Calculated properties

Al(Ga) Σ11 (113)/[1$\bar{1}$0] symmetric tilt grain boundary, fcc Al host with Ga at the boundary, solute coverage of one atom per 0.93 nm² by RPBE (remark: the same calculation in r2SCAN missed its lab check) => E$_{seg}$ at the most favorable segregation site, relative to a substitutional site in bulk Al (negative if bound) -0.10 eV